DFT results

formula	symmetry	theory	remark	magnetic moment per atom [μB per atom]
Zr3As2	No. 62	r²SCAN	-	0.0
LaCI	No. 12	r²SCAN+rVV10	-	0.0
AuAlS2	No. 166	r²SCAN+rVV10	-	0.0
Zn2PCl	No. 122	r²SCAN+rVV10	-	0.0
MgAu2SnSe4	No. 82	r²SCAN+rVV10	-	0.0
Ca5Au4Te3	No. 164	r²SCAN+rVV10	-	0.0
K4S3Cl2	No. 31	r²SCAN+rVV10	-	0.0
YInP2Se6	No. 4	r²SCAN	-	0.0
RbCaBr3	No. 221	r²SCAN+rVV10	-	0.0
Ta2CAs	No. 194	r²SCAN	-	0.0
KNaPdTe2	No. 36	r²SCAN	-	0.0
CaSnI4	Pmm2	rev-vdW-DF2	-	0.0
Ba2BiPtO6	No. 225	PBEsol	-	0.0
ZrPtSi	No. 62	r²SCAN+D4	-	0.0
Cs2K8U5O20	No. 87	r²SCAN+rVV10	-	0.0
LuGa5	No. 65	r²SCAN	-	0.0
Cs2S2O6	P63mc	r²SCAN	-	0.0
Ti2W3Tc	No. 123	PBEsol	-	0.0
ScNiC2	No. 38	r²SCAN	-	0.0
NiPtGe	No. 129	r²SCAN	-	0.0
Bi2Br3Cl3	No. 155	r²SCAN+rVV10	-	0.0
Rb3AuPb4	No. 44	r²SCAN+rVV10	-	0.0
Na5S2Br	No. 156	r²SCAN+rVV10	-	0.0
Rb3TaO4	Pmn21	r²SCAN+rVV10	-	0.0
LiNO2	Imm2	r²SCAN+D4	-	0.0
CaLaFe4B4	No. 123	r²SCAN+rVV10	-	0.0
Pr2MgGe2	P4/mbm	r²SCAN	4f moments left out	0.0
KIF6	No. 148	vdW-DF3-opt2	-	0.0
BeTe	P4/nmm	HSE06+D3	-	0.0
BaAc2PtO5	Pnma	r²SCAN	-	0.0
BiSI	No. 156	r²SCAN+D4	-	0.0
HgNiF6	No. 166	r²SCAN+U	-	0.0